Crystal & Space group & Method & Result \\
\hline
Al$_{2}$PdCl$_{8}$ & P2$_{1}$/c & r2SCAN+rVV10 & mean Bader basin volume (Pd) 18.2 Å³; mean Bader basin volume (Al) 4.6 Å³; mean Bader basin volume (Cl) 32.6 Å³ \\
Co2Pd9Au & P4/mmm & DFT-r2SCAN & mean Bader basin volume (Co) 11.0 Å³; mean Bader basin volume (Pd) 15.2 Å³; mean Bader basin volume (Au) 17.2 Å³ \\